Calculated properties

When Cd4TeS3 (R3m) is calculated with QSGW, the calculated band gap is 1.4 eV.

We ran hybrid DFT (HSE06) on Mg6TiO8 (Fm-3m) and found that its calculated band gap is 5.5 eV.